Calculated properties

Within HSE, Sc2S2Se (Immm, No. 71) (+1.5% shear, axes [001] and [100]) is found to have a calculated smallest direct gap of 2.619 eV, a hole mass (harmonic mean over directions) of 0.342 m_e, an energy relative to the unstrained cell of 0.501 meV/atom and a shear stress of 0.670 GPa.

In2Ga3AlAs6 (C222, No. 21) was studied in HSE, where its calculated smallest direct gap equals 1.121 eV.

Cs2PbTe2 (Ibam, No. 72) (+2.4% (001) biaxial strain) was studied in evGW@r²SCAN, where its calculated smallest direct gap equals 2.814 eV.

Within r²SCAN0, CSe2 (Pnma) is found to have a calculated smallest direct gap of 4.263 eV.

Within r²SCAN+rVV10+SOC, tetrachloromethane (CCl4) (C2/c, No. 15) is found to have a calculated smallest direct gap of 4.621 eV.

Within r²SCAN+rVV10, SnZnSSe (P3m1) (+1% biaxial strain in the (0001) plane) is found to have a calculated smallest direct gap of 1.184 eV.

Within r²SCAN, Li4HF3 (Pm-3m) (+1.5% uniaxial strain along [111]) is found to have a calculated smallest direct gap of 7.996 eV.

ZrSnTe4 (Cmc21) (at 1.5 GPa) was studied in r²SCAN+rVV10, where its calculated smallest direct gap equals 0.261 eV.

Within r²SCAN, HgWO4 (I41/a) is found to have a calculated smallest direct gap of 2.452 eV.

C22H12O4 (P-1) was studied in r²SCAN+D3(BJ), where its calculated smallest direct gap equals 2.121 eV.

C6F8O4 (P-1, No. 2) was studied in TPSSh, where its calculated smallest direct gap equals 4.085 eV.

CsAuZnSe2 (Cmme) was studied in HSE, where its calculated smallest direct gap equals 2.855 eV and its hole mass (harmonic mean over directions) equals 0.694 m_e.

Within DFT-LDA, Mg2Zn4Se5Te (Cm) (-1% biaxial strain in the (100) plane) is found to have a calculated smallest direct gap of 0.819 eV.

phenanthrene (C14H10) (3 GPa) was studied in HSEsol, where its calculated smallest direct gap equals 3.235 eV.

Within HSEsol, MgHg2Zn3Te6 (P3m1) (-3.6% biaxial strain in the (10-10) plane) is found to have a calculated smallest direct gap of 1.004 eV.

Within r²SCAN+rVV10, CoTeBr (P21/m, No. 11) (fixed CoTeI cell) is found to have a calculated smallest direct gap of 0.885 eV.

C22H18Cl2N2Pd (P-1, No. 2) (4 GPa) was studied in mTASK, where its calculated smallest direct gap equals 3.155 eV.

potassium hexafluoroaluminate (K3AlF6) (I4/m, No. 87) was studied in HSE, where its calculated smallest direct gap equals 8.762 eV.

bismuthinite (bismuth trisulfide) (Pnma, No. 62) was studied in MGGAC, where its calculated smallest direct gap equals 1.996 eV. Measurements on Bi2S3 (Pnma) find a smallest direct gap of 1.7 eV (electrodeposited film).

Within evGW@r²SCAN, Ba3In2As2P2 (Cm, No. 8) is found to have a calculated smallest direct gap of 1.097 eV.

Si2CO6 (C222, No. 21) was studied in HSE06@PBE, where its calculated smallest direct gap equals 8.129 eV.

Within HSE, Al5Ga2P6As (R3m, No. 160) is found to have a calculated smallest direct gap of 2.755 eV.

Rb2SnH5F (I4mm, No. 107) (+0.75% uniaxial deformation along [100]) was studied in HSE, where its calculated smallest direct gap equals 3.215 eV, its median energy of the optical transitions equals 8.943 eV, its energy relative to the unstrained cell equals 0.035 meV/atom and its uniaxial stress, positive in tension equals 0.133 GPa.

Within HSE, Li2SnGeS4 (Cm, No. 8) (-1% (100) biaxial strain) is found to have a calculated smallest direct gap of 2.897 eV, an energy relative to the unstrained cell of 1.593 meV/atom and a mean in-plane stress, positive in tension of -0.852 GPa.

PbHfSe3 (Amm2) was studied in WC (remark: doubtful: the gap is so narrow that the bands may be crossed or inverted), where its calculated smallest direct gap equals 1.093 eV.

CaMg2Hg3O6 (C2/m, No. 12) was studied in evGW0@PBEsol, where its calculated smallest direct gap equals 3.781 eV.

Sb2AsS2 (C2/m, No. 12) (+3% (100) biaxial strain) was studied in MN12-SX, where its calculated smallest direct gap equals 1.018 eV.

Within GW (G₀W₀@r²SCAN), ZnIn2GeO6 (R3, No. 146) (-1.6% uniaxial deformation along [0001]) is found to have a calculated smallest direct gap of 3.547 eV.

Within HSE06@PBE, HfZrSn2S8 (C2/m, No. 12) (+2.4% (001) biaxial strain) is found to have a calculated smallest direct gap of 0.962 eV.

Within r²SCAN+D3(BJ)-ATM, C28H22O2S4 (P21/c) is found to have a calculated smallest direct gap of 1.381 eV.

Within GGA-PBEsol, SiC2N4 (Pn-3m, No. 224) (+2.4% (111) biaxial strain) is found to have a calculated smallest direct gap of 4.219 eV.

Within HSE06+D3, GeBr3 (R-3) (on the lattice of SiBr3) is found to have a calculated smallest direct gap of 3.918 eV.